Crystal  Case  Theory  Remark  Result
clean ruthenium (0001) surface  reaction MoO2Cl2 → MoO2Cl* + Cl* at a full inhibitor layer of trimethoxy(propyl)silane (bound by Si(nPr)(OMe)3 → SiC6H15O3* + ½ H2; 1.9 per nm²), less one molecule per cell,, surface cell area 1.57 nm², p = 10 Pa  transition-state theory on optB88-vdW//r2SCAN+rVV10  not checked against measurements; an upper limit; with estimated vibrations  log10 of the fraction of impinging molecules that react at 400 °C 0.0
gas-phase reaction Si(OCH3)3(CH2CH2CH3) + cyclo[OSiH2OSiH2OSiH2OSiH2] → Si(OCH3)2(CH2CH2CH3)(OSiH2OSiH2OSiH2OSiH2OCH3)  second reactant: a molecular model of a siloxane ring of four Si; surface modeled: silica  transition-state theory with Eckart tunneling on ωB97M-V//ωB97X-D3(BJ)  not checked against measurements  log10 of the per-collision reaction probability at 100 °C in the high-pressure limit -19.4; log10 of the per-collision reaction probability at 200 °C in the high-pressure limit -17.0; log10 of the per-collision reaction probability at 300 °C in the high-pressure limit -15.5; log10 of the per-collision reaction probability at 400 °C in the high-pressure limit -14.3
the gas-phase ligand exchange Cu(acac)2 + AlH(CH3)2 → CuH(acac) + Al(acac)(CH3)2  acac: acetylacetonate  transition-state theory with Eckart tunneling on ωB97M-V//ωB97X-D3(BJ)  not checked against measurements; in ωB97M-V at 300 °C it's limited by collisions, so only an upper bound; overstated, as the saddle lies below the reactants  log10 of the per-collision reaction probability at 100 °C in the high-pressure limit 0.0; log10 of the per-collision reaction probability at 200 °C in the high-pressure limit 0.0; log10 of the per-collision reaction probability at 300 °C in the high-pressure limit 0.0; log10 of the per-collision reaction probability at 400 °C in the high-pressure limit 0.0
clean tungsten (110) surface  reaction Hf(NEtMe)4 → C12H31HfN4* + H* (by C-H scission; Hf(NEtMe)4 = tetrakis(ethylmethylamido)hafnium) at a full inhibitor layer of butanethiol (bound by BuSH → C4H9* + S* + ½ H2; 2.7 per nm²), surface cell area 1.48 nm², p = 10 Pa  transition-state theory on rev-vdW-DF2//r2SCAN+rVV10  not checked against measurements; the inhibitors move aside, over an unknown barrier; with estimated vibrations  log10 of the fraction of impinging molecules that react at 250 °C -11.8